Simulation summary

- CH₃NHCH₂(ads) on Ni(111): rev-vdW-DF2 shortest interfacial C–Ni bond, adsorbate C to surface Ni 2.04 angstrom, shortest interfacial N–Ni bond, adsorbate N to surface Ni 1.97 angstrom, longest C–H bond in the adsorbed species 1.12 angstrom, longest C–N bond in the adsorbed species 1.48 angstrom, r(N–H) within the adsorbate 1.03 angstrom
- pyrrole adsorbed on bare NiSi(010), in the setting Pnma, whose b is the shortest axis, molecular adsorption, coverage 0.89 nm⁻²: r²SCAN+rVV10 (remark: the thin slab distorts; the surface is metastable, as it has a lower form) closest bonding distance of adsorbate C to surface Ni 2.05 angstrom, closest bonding distance of adsorbate C to surface Si 1.93 angstrom, closest bonding distance of adsorbate N to surface Si 2.00 angstrom, largest change in carbon-carbon bond length on adsorption 0.192 angstrom, largest C-N bond length change upon adsorption 0.171 angstrom, largest C-H bond length change upon adsorption 0.018 angstrom
- CH₃CH(O)CH₂NCH on Ni-terminated δ-Ni₂Si(100), indexed with b < a < c: rev-vdW-DF2 shortest interfacial C–Ni bond, adsorbate C to surface Ni 1.87 angstrom, shortest interfacial N–Ni bond, adsorbate N to surface Ni 1.93 angstrom, shortest interfacial O–Si bond, adsorbate O to surface Si 1.72 angstrom, shortest interfacial O–Ni bond, adsorbate O to surface Ni 2.12 angstrom, longest C–N bond in the adsorbed species 1.47 angstrom, longest C-C bond length in the adsorbate 1.54 angstrom
- CH₃N(C)CH₂CH₂NCH adsorbate on the Al/Ni-terminated NiAl(110) facet: rev-vdW-DF2 shortest interfacial C–Ni bond, adsorbate C to surface Ni 1.93 angstrom, shortest interfacial C–Al bond, adsorbate C to surface Al 2.21 angstrom, shortest interfacial N–Al bond, adsorbate N to surface Al 1.92 angstrom, shortest interfacial N–Ni bond, adsorbate N to surface Ni 2.11 angstrom, longest C–N bond in the adsorbed species 1.48 angstrom, carbon–carbon bond length in the adsorbate 1.54 angstrom